Computed values

Q: What does DFT-r2SCAN give for RuIrSi2 (space group Cm, No. 8)?
A: The resistivity times mean free path along worst axis is 31.1 ×10⁻¹⁶ Ω m².

Q: What does DFT-r2SCAN give for Y3NiGa3Ge2 (space group P-62m, No. 189)?
A: The wavelength (dip in reflectance) is 580 nm and the reflectance (dip in reflectance) is 49 %.

Q: What does r2SCAN+rVV10 shifted to the HSE06 gap give for C7H17NaO10 (space group P21)?
A: The refractive index at long wavelengths is 1.54, the electronic permittivity is 2.38, the refractive index at 589 nm is 1.55, the birefringence at long wavelengths is 0.029, the birefringence at 589 nm is 0.031 and the Abbe number is 75.

Q: What does r2SCAN+rVV10 give for KLiCeSe3 (space group P2_1/m, No. 11)?
A: The field gradient Vzz (K) is -0.57 ×10²¹ V/m², the field gradient's asymmetry (K) is 0.59, the quadrupole coupling size (K) is 0.824 MHz, the highest NQR line (K) is 0.435 MHz, the field gradient Vzz (Li) is 0.039 ×10²¹ V/m² and the field gradient's asymmetry (Li) is 0.91.